{"formula": "Ti6Os7Al16", "sg": "Fm-3m, No. 225", "xc": "r2SCAN", "states at the Fermi level per eV per atom of its element (Ti 3d)": 1.26, "states at the Fermi level per eV per atom of its element (Os 5d)": 0.56, "states at the Fermi level per eV per atom of its element (Al 3p)": 0.19}
{"formula": "Li2BeI4", "sg": "I-42m, No. 121", "xc": "r2SCAN+SOC", "valence spin splitting [meV]": 0.00, "conduction spin splitting [meV]": 0.00}
{"formula": "K2Li2SiO4", "sg": "P-1, No. 2", "xc": "r2SCAN", "nearest neighbours (Si–O) [Å]": 1.61, "nearest neighbours (Li–O) [Å]": 1.85, "nearest neighbours (K–O) [Å]": 2.63}
{"formula": "MgPtAu2O4", "sg": "P2/m, No. 10", "xc": "r2SCAN", "field gradient Vzz (Mg) [×10²¹ V/m²]": 1.63, "field gradient's asymmetry (Mg)": 0.23, "quadrupole coupling size (Mg) [MHz]": 7.84, "highest NQR line (Mg) [MHz]": 2.33}
{"formula": "Tl2ThBr4Cl2", "sg": "C2/m, No. 12", "xc": "r2SCAN+rVV10 shifted to the HSE06 gap", "onset of direct absorption at 1 per μm [eV]": 4.51, "calculated onset above band gap [eV]": 0.15, "onset of direct absorption at 10 per μm [eV]": 4.98, "direct absorption at 589 nm [per μm]": 0.00, "efficiency of an ideal solar cell 0.5 μm thick by direct absorption [%]": 0.0}
{"formula": "NdRh2Si2", "sg": "I4/mmm, No. 139", "xc": "r2SCAN", "resistivity times mean free path along worst axis [×10⁻¹⁶ Ω m²]": 18.2}
{"formula": "CrHf3S6", "sg": "R-3, No. 148", "xc": "r2SCAN", "nearest neighbours (Hf–S) [Å]": 2.53, "nearest neighbours (Cr–S) [Å]": 2.54}
{"formula": "Hg(ClO4)2·6H2O", "sg": "P-3m1, No. 164", "xc": "r2SCAN+rVV10", "electrons per atom (filled shells, Hg 5d)": 10, "band centre from the valence band top (filled shells, Hg 5d) [eV]": -3.71, "electrons per atom (filled shells, H 1s)": 0.3, "band centre from the valence band top (filled shells, H 1s) [eV]": -6.73, "electrons per atom (filled shells, Cl 3p)": 1.4, "band centre from the valence band top (filled shells, Cl 3p) [eV]": -7.44}